Q: What does r2SCAN+rVV10 give for triclinic C$_{11}$H$_9$FN$_2$O$_2$ [P$\bar{1}$]?
A: The stiffness coefficient c$_{45}$ is -1.2 GPa, the stiffness coefficient c$_{46}$ is -3.2 GPa and the stiffness coefficient c$_{56}$ is -1.8 GPa.

As measured, BaTiO3 (P4mm) has a longitudinal speed of sound of 5.5 km/s (sample density 5.6 g/cm3) and a transverse speed of sound of 3.03 km/s (density 5.5 g/cm3).
Task: estimate the r2SCAN meta-GGA result for rhombohedral BaTiO$_3$.
Answer: ratio of bulk to shear moduli (K/G) 2.22, longitudinal acoustic velocity 5.56 km s⁻¹, transverse wave speed c$_T$ 2.95 km s⁻¹, v$_m$ 3.29 km s⁻¹, T$_{Debye}$ 417 K and minimal lattice thermal conductivity (k$_{min}$) 1.2 W/m-K

Q: What does r2SCAN+U give for SrCa2CrF8 [Pmmm]?
A: The average Sr Bader charge is 1.71 e, the average Ca Bader charge is 1.69 e, the average Cr Bader charge is 1.64 e and the average F Bader charge is -0.84 e.

Task: estimate the r2SCAN meta-GGA result for orthorhombic LuCuGa$_2$ [Cmcm].
Answer: EFG V$_{zz}$ (Lu) 0.84 ×10²¹ V/m², electric field gradient asymmetry η at the lutetium nucleus 0.01, magnitude of C$_Q$(Lu) 70.8 MHz, highest nuclear quadrupole resonance frequency of lutetium 15.2 MHz, EFG V$_{zz}$ (Cu) 1.26 ×10²¹ V/m² and electric field gradient asymmetry η at the copper nucleus 0.94

Task: estimate the HSE06 hybrid DFT result for monoclinic Rb$_2$UPuS$_4$ [P2/m].
Answer: calculated band gap 0.64 eV

Task: estimate the HSE06 hybrid DFT result for trigonal Sr$_3$AlTi$_2$O$_9$ [P$\bar{3}$m1].
Answer: calculated energy gap for one spin direction 4.37 eV

Task: estimate the r2SCAN shifted to the HSE06 gap result for monoclinic RbCoH$_4$ [C2/m].
Answer: refractive index n$_b$ at 589 nm 1.81, refractive index at 589 nm normal to the bc plane 1.82 and c-axis refractive index at 589 nm 3.62

Q: What does r2SCAN+U give for monoclinic LiBaCoF$_6$ [P2$_1$/c]?
A: The magnitude of C$_Q$(Ba) is 40.6 MHz, the highest nuclear quadrupole resonance frequency of barium is 21.3 MHz, the EFG V$_{zz}$ (Co) is 18.8 ×10²¹ V/m², the electric field gradient asymmetry η at the cobalt nucleus is 0.11, the magnitude of C$_Q$(Co) is 191 MHz and the highest nuclear quadrupole resonance frequency of cobalt is 40.8 MHz.

Task: estimate the r2SCAN meta-GGA result for LiSrInO3 [P21/m].
Answer: average Li Bader charge 0.86 e, average Sr Bader charge 1.60 e, average In Bader charge 1.85 e and average O Bader charge -1.44 e

Task: estimate the r2SCAN meta-GGA result for Sc4CoGa [C2/c].
Answer: d$_{NN}$(Sc–Co) 2.55 Å and d$_{NN}$(Sc–Ga) 2.88 Å

Q: What does r2SCAN meta-GGA give for monoclinic La$_3$Pt$_2$Si$_4$ [C2/m]?
A: The enthalpy of formation is -1.13 eV/atom.

Q: What does r2SCAN+U shifted to the HSE06 gap give for Y2FeNpO8 [Cmmm]?
A: The long-wavelength index of refraction is 2.18, the ε$_∞$ is 4.75, the index of refraction n for 589 nm light is 2.29, the long-wavelength birefringence is 0.251, the birefringence at 589 nm is 0.297 and the optical absorption edge at 1 μm⁻¹ (direct transitions only) is 2.81 eV.